Calculated properties

Calculations on polar orthorhombic (Pca21) ZrO2 ((101) film at +3% biaxial strain, single domain, axis 1 the long one and 3 along the polarization as counted from fluorite) with r2SCAN+rVV10 (remark: not checked against measurements) yield an elastic modulus C11 of 228 GPa, an elastic modulus C22 of 358 GPa, an elastic modulus C33 of 356 GPa, an elastic modulus C23 of 96 GPa, an elastic modulus C13 of 50 GPa and an elastic modulus C12 of 49 GPa.
With LDA, we obtain for wurtzite GaN with 2.08% Be on the cation sublattice and 2.08% O on the anion sublattice (stress-free, Ga47BeN47O SQS supercell, one configuration, monodomain) (remark: not checked against measurements) an elastic modulus C11 of 356 GPa, an elastic modulus C12 of 133 GPa, an elastic modulus C13 of 98 GPa, an elastic modulus C33 of 406 GPa and an elastic modulus C44 of 95 GPa.
With PBEsol, we obtain for polar orthorhombic (Pca21) ZrO2 with Y on 6.25% of the cation sites and compensating vacancies on 1.56% of the O sites (single-domain (001) epitaxial film at +2% in-plane biaxial strain, single Zr30Y2O63 SQS, 1 ∥ long axis, 3 ∥ polarization defined relative to the fluorite phase) (remark: not checked against measurements) an elastic modulus C11 of 244 GPa, an elastic modulus C22 of 335 GPa, an elastic modulus C33 of 325 GPa, an elastic modulus C23 of 106 GPa, an elastic modulus C13 of 77 GPa and an elastic modulus C12 of 79 GPa.
With LDA, we obtain for AlN (wurtzite), La content 8.33% of cation sites ((0001)-oriented film at +2% biaxial strain, single Al44La4N48 special quasirandom structure, monodomain) (remark: not checked against measurements) an elastic modulus C11 of 301 GPa, an elastic modulus C12 of 115 GPa, an elastic modulus C13 of 110 GPa, an elastic modulus C33 of 278 GPa and an elastic modulus C44 of 100 GPa.
With r2SCAN, we obtain for cation–anion codoped Pca2₁ Hf0.5Zr0.5O2 (V on 12.5% of cation sites, N on 6.25% of anion sites) (fully relaxed, one Hf14Zr14V4O60N4 special quasirandom structure (SQS), single-domain, x_1 along the long axis and x_3 along P, with P referenced to fluorite) (remark: not checked against measurements; the polar phase is strongly distorted) an elastic modulus C11 of 235 GPa, an elastic modulus C22 of 372 GPa, an elastic modulus C33 of 351 GPa, an elastic modulus C23 of 132 GPa, an elastic modulus C13 of 61 GPa and an elastic modulus C12 of 110 GPa.
Calculations on Al0.67Sc0.33N (wurtzite), Ga content 25% of cation sites (stress-free, Al20Sc16Ga12N48 SQS supercell, one configuration, monodomain) with r2SCAN (remark: not checked against measurements) yield an elastic modulus C11 of 301 GPa, an elastic modulus C12 of 144 GPa, an elastic modulus C13 of 127 GPa, an elastic modulus C33 of 224 GPa and an elastic modulus C44 of 92 GPa.
Calculations on wurtzite Al0.67Sc0.33N with 4.17% Ca and 4.17% Ti on the cation sublattice (stress-free, Al28Sc16Ti2Ca2N48 SQS supercell, one configuration, monodomain) with r2SCAN (remark: not checked against measurements) yield an elastic modulus C11 of 287 GPa, an elastic modulus C12 of 145 GPa, an elastic modulus C13 of 130 GPa, an elastic modulus C33 of 195 GPa and an elastic modulus C44 of 96 GPa.
Calculations on polar orthorhombic (Pca21) ZrO2 with Mg on 3.12% of the cation sites and compensating vacancies on 1.56% of the O sites (single-domain (111) epitaxial film at +2% in-plane biaxial strain, single Zr31MgO63 SQS, 1 ∥ long axis, 3 ∥ polarization defined relative to the fluorite phase) with r2SCAN (remark: not checked against measurements) yield an elastic modulus C11 of 238 GPa, an elastic modulus C22 of 354 GPa, an elastic modulus C33 of 362 GPa, an elastic modulus C23 of 109 GPa, an elastic modulus C13 of 60 GPa and an elastic modulus C12 of 81 GPa.
Calculations on polar orthorhombic (Pca21) ZrO2 with Al on 6.25% of the cation sites and compensating vacancies on 1.56% of the O sites (single-domain (001) epitaxial film at -2% in-plane biaxial strain, single Zr30Al2O63 SQS, 1 ∥ long axis, 3 ∥ polarization defined relative to the fluorite phase) with r2SCAN (remark: not checked against measurements) yield an elastic modulus C11 of 369 GPa, an elastic modulus C22 of 395 GPa, an elastic modulus C33 of 415 GPa, an elastic modulus C23 of 146 GPa, an elastic modulus C13 of 109 GPa and an elastic modulus C12 of 167 GPa.
With PBEsol, we obtain for polar orthorhombic (Pca21) HfO2 with Al on 6.25% of the cation sites and compensating vacancies on 1.56% of the O sites (single-domain (001) epitaxial film at -2% in-plane biaxial strain, single Hf30Al2O63 SQS, 1 ∥ long axis, 3 ∥ polarization defined relative to the fluorite phase) (remark: not checked against measurements) an elastic modulus C11 of 406 GPa, an elastic modulus C22 of 402 GPa, an elastic modulus C33 of 426 GPa, an elastic modulus C23 of 153 GPa, an elastic modulus C13 of 127 GPa and an elastic modulus C12 of 189 GPa.
With HSE06, we obtain for Sc,Ta-codoped polar orthorhombic Hf0.5Zr0.5O2 (Pca2₁) with 12.5% Sc and 12.5% Ta on the cation sites (fully relaxed, one Hf12Zr12Sc4Ta4O64 special quasirandom structure (SQS), single-domain, x_1 along the long axis and x_3 along P, with P referenced to fluorite) (remark: not checked against measurements) an elastic modulus C11 of 330 GPa, an elastic modulus C22 of 402 GPa, an elastic modulus C33 of 394 GPa, an elastic modulus C23 of 125 GPa, an elastic modulus C13 of 87 GPa and an elastic modulus C12 of 124 GPa.
Calculations on Al0.67Sc0.33N (wurtzite), Gd content 4.17% of cation sites (stress-free, Al30Sc16Gd2N48 SQS supercell, one configuration, monodomain) with r2SCAN+rVV10 (remark: not checked against measurements) yield an elastic modulus C11 of 296 GPa, an elastic modulus C12 of 150 GPa, an elastic modulus C13 of 132 GPa, an elastic modulus C33 of 199 GPa and an elastic modulus C44 of 99 GPa.
Calculations on polar orthorhombic (Pca21) Hf0.5Zr0.5O2 with Sc on 12.5% of the cation sites and compensating vacancies on 3.12% of the O sites ((001) film at +2% biaxial strain, one quasi-random Hf14Zr14Sc4O62 cell, single domain, axis 1 the long one and 3 along the polarization as counted from fluorite) with r2SCAN+rVV10 (remark: not checked against measurements) yield an elastic modulus C11 of 257 GPa, an elastic modulus C22 of 352 GPa, an elastic modulus C33 of 366 GPa, an elastic modulus C23 of 109 GPa, an elastic modulus C13 of 81 GPa and an elastic modulus C12 of 75 GPa.
With PBEsol, we obtain for polar orthorhombic (Pca21) ZrO2 with La on 6.25% of the cation sites and compensating vacancies on 1.56% of the O sites (single-domain (001) epitaxial film at -3% in-plane biaxial strain, single Zr30La2O63 SQS, 1 ∥ long axis, 3 ∥ polarization defined relative to the fluorite phase) (remark: not checked against measurements) an elastic modulus C11 of 391 GPa, an elastic modulus C22 of 334 GPa, an elastic modulus C33 of 373 GPa, an elastic modulus C23 of 147 GPa, an elastic modulus C13 of 144 GPa and an elastic modulus C12 of 182 GPa.
With r2SCAN, we obtain for GaN (wurtzite), Sc content 16.7% of cation sites ((0001)-oriented film at +1% biaxial strain, single Ga40Sc8N48 special quasirandom structure, monodomain) (remark: not checked against measurements) an elastic modulus C11 of 303 GPa, an elastic modulus C12 of 124 GPa, an elastic modulus C13 of 108 GPa, an elastic modulus C33 of 288 GPa and an elastic modulus C44 of 88 GPa.
With r2SCAN, we obtain for polar orthorhombic (Pca21) Hf0.5Zr0.5O2 with Yb on 12.5% of the cation sites and compensating vacancies on 3.12% of the O sites (stress-free, one quasi-random Hf14Zr14Yb4O62 cell, single domain, axis 1 the long one and 3 along the polarization as counted from fluorite) (remark: not checked against measurements) an elastic modulus C11 of 330 GPa, an elastic modulus C22 of 383 GPa, an elastic modulus C33 of 388 GPa, an elastic modulus C23 of 131 GPa, an elastic modulus C13 of 109 GPa and an elastic modulus C12 of 139 GPa.
Calculations on AlN (wurtzite), Lu content 50% of cation sites (stress-free, Al24Lu24N48 SQS supercell, one configuration, monodomain) with r2SCAN+rVV10 (remark: not checked against measurements) yield an elastic modulus C11 of 235 GPa, an elastic modulus C12 of 135 GPa, an elastic modulus C13 of 129 GPa, an elastic modulus C33 of 170 GPa and an elastic modulus C44 of 89 GPa.
With LDA, we obtain for polar orthorhombic (Pca21) HfO2 with Y on 6.25% of the cation sites and Nb on 6.25% of the cation sites ((001) film at 0% biaxial strain, one quasi-random Hf28Y2Nb2O64 cell, single domain, axis 1 the long one and 3 along the polarization as counted from fluorite) (remark: not checked against measurements) an elastic modulus C11 of 415 GPa, an elastic modulus C22 of 409 GPa, an elastic modulus C33 of 391 GPa, an elastic modulus C23 of 138 GPa, an elastic modulus C13 of 132 GPa and an elastic modulus C12 of 168 GPa.
Calculations on polar orthorhombic (Pca21) Hf0.5Zr0.5O2 with Gd on 6.25% of the cation sites and compensating vacancies on 1.56% of the O sites (stress-free, one quasi-random Hf15Zr15Gd2O63 cell, single domain, axis 1 the long one and 3 along the polarization as counted from fluorite) with PBEsol (remark: not checked against measurements) yield an elastic modulus C11 of 357 GPa, an elastic modulus C22 of 367 GPa, an elastic modulus C33 of 361 GPa, an elastic modulus C23 of 124 GPa, an elastic modulus C13 of 115 GPa and an elastic modulus C12 of 145 GPa.
With PBEsol, we obtain for wurtzite GaN with 16.7% Zn and 16.7% Ti on the cation sublattice ((0001)-oriented film at -2% biaxial strain, single Ga32Zn8Ti8N48 special quasirandom structure, monodomain) (remark: not checked against measurements) an elastic modulus C11 of 319 GPa, an elastic modulus C12 of 154 GPa, an elastic modulus C13 of 119 GPa, an elastic modulus C33 of 347 GPa and an elastic modulus C44 of 69 GPa.
With LDA, we obtain for wurtzite AlN with Zn on 12.5% of the cation sites and compensating vacancies on 4.17% of the N sites (stress-free, one quasi-random Al42Zn6N46 cell, single domain) (remark: not checked against measurements) an elastic modulus C11 of 337 GPa, an elastic modulus C12 of 130 GPa, an elastic modulus C13 of 105 GPa, an elastic modulus C33 of 323 GPa and an elastic modulus C44 of 96 GPa.
Calculations on polar orthorhombic (Pca21) ZrO2 with Bi on 18.8% of the cation sites and compensating vacancies on 4.69% of the O sites (fully relaxed, one Zr26Bi6O61 special quasirandom structure (SQS), single-domain, x_1 along the long axis and x_3 along P, with P referenced to fluorite) with HSE06 (remark: not checked against measurements; a more distorted form of the stress-free polar phase is lower) yield an elastic modulus C11 of 239 GPa, an elastic modulus C22 of 248 GPa, an elastic modulus C33 of 307 GPa, an elastic modulus C23 of 110 GPa, an elastic modulus C13 of 72 GPa and an elastic modulus C12 of 85 GPa.
With PBEsol, we obtain for polar orthorhombic (Pca21) Hf0.5Zr0.5O2 with Sr on 3.12% of the cation sites and compensating vacancies on 1.56% of the O sites ((001) film at 0% biaxial strain, one quasi-random Zr16Hf15SrO63 cell, single domain, axis 1 the long one and 3 along the polarization as counted from fluorite) (remark: not checked against measurements) an elastic modulus C11 of 360 GPa, an elastic modulus C22 of 364 GPa, an elastic modulus C33 of 360 GPa, an elastic modulus C23 of 122 GPa, an elastic modulus C13 of 114 GPa and an elastic modulus C12 of 143 GPa.
With r2SCAN, we obtain for Ga0.75Sc0.25N (wurtzite), Al content 33.3% of cation sites (stress-free, Ga20Al16Sc12N48 SQS supercell, one configuration, monodomain) (remark: not checked against measurements) an elastic modulus C11 of 313 GPa, an elastic modulus C12 of 142 GPa, an elastic modulus C13 of 120 GPa, an elastic modulus C33 of 264 GPa and an elastic modulus C44 of 91 GPa.
With HSE06, we obtain for wurtzite GaN with Mg on 4.17% of the cation sites and O on 4.17% of the anion sites (stress-free, one quasi-random Ga46Mg2N46O2 cell, single domain) (remark: not checked against measurements) an elastic modulus C11 of 355 GPa, an elastic modulus C12 of 132 GPa, an elastic modulus C13 of 97 GPa, an elastic modulus C33 of 382 GPa and an elastic modulus C44 of 96 GPa.
Calculations on polar orthorhombic (Pca21) HfO2 with Nd on 6.25% of the cation sites and compensating vacancies on 1.56% of the O sites (single-domain (111) epitaxial film at -2% in-plane biaxial strain, single Hf30Nd2O63 SQS, 1 ∥ long axis, 3 ∥ polarization defined relative to the fluorite phase) with r2SCAN (remark: not checked against measurements) yield an elastic modulus C11 of 396 GPa, an elastic modulus C22 of 405 GPa, an elastic modulus C33 of 405 GPa, an elastic modulus C23 of 140 GPa, an elastic modulus C13 of 130 GPa and an elastic modulus C12 of 162 GPa.
With r2SCAN, we obtain for polar orthorhombic (Pca21) ZrO2 with Ca on 3.12% of the cation sites and compensating vacancies on 1.56% of the O sites ((111) film at -3% biaxial strain, one quasi-random Zr31CaO63 cell, single domain, axis 1 the long one and 3 along the polarization as counted from fluorite) (remark: not checked against measurements) an elastic modulus C11 of 402 GPa, an elastic modulus C22 of 389 GPa, an elastic modulus C33 of 375 GPa, an elastic modulus C23 of 130 GPa, an elastic modulus C13 of 137 GPa and an elastic modulus C12 of 172 GPa.
Calculations on wurtzite AlN with 8.33% Mg and 8.33% Hf on the cation sublattice ((0001)-oriented film at 0% biaxial strain, single Al40Mg4Hf4N48 special quasirandom structure, monodomain) with LDA (remark: not checked against measurements) yield an elastic modulus C11 of 349 GPa, an elastic modulus C12 of 146 GPa, an elastic modulus C13 of 122 GPa, an elastic modulus C33 of 290 GPa and an elastic modulus C44 of 104 GPa.
Calculations on wurtzite GaN with Li on 8.33% of the cation sites and P on 8.33% of the cation sites (stress-free, one quasi-random Ga40Li4P4N48 cell, single domain) with r2SCAN+rVV10 (remark: not checked against measurements) yield an elastic modulus C11 of 317 GPa, an elastic modulus C12 of 119 GPa, an elastic modulus C13 of 89 GPa, an elastic modulus C33 of 322 GPa and an elastic modulus C44 of 85 GPa.
Calculations on AlN (wurtzite), Y content 8.33% of cation sites ((0001)-oriented film at -3% biaxial strain, single Al44Y4N48 special quasirandom structure, monodomain) with LDA (remark: not checked against measurements) yield an elastic modulus C11 of 386 GPa, an elastic modulus C12 of 178 GPa, an elastic modulus C13 of 132 GPa, an elastic modulus C33 of 390 GPa and an elastic modulus C44 of 85 GPa.
With r2SCAN, we obtain for wurtzite AlN with 8.33% Ca and 8.33% Hf on the cation sublattice ((0001)-oriented film at -3% biaxial strain, single Al40Ca4Hf4N48 special quasirandom structure, monodomain) (remark: not checked against measurements) an elastic modulus C11 of 368 GPa, an elastic modulus C12 of 168 GPa, an elastic modulus C13 of 122 GPa, an elastic modulus C33 of 363 GPa and an elastic modulus C44 of 85 GPa.
With LDA, we obtain for polar orthorhombic ZrO2 whose cation sites are 6.25% Gd and 3.12% Ce, with 1.56% of the O sites vacant to compensate (fully relaxed, one Zr29Gd2CeO63 special quasirandom structure (SQS), single-domain, x_1 along the long axis and x_3 along P, with P referenced to fluorite) (remark: not checked against measurements) an elastic modulus C11 of 370 GPa, an elastic modulus C22 of 381 GPa, an elastic modulus C33 of 373 GPa, an elastic modulus C23 of 135 GPa, an elastic modulus C13 of 134 GPa and an elastic modulus C12 of 161 GPa.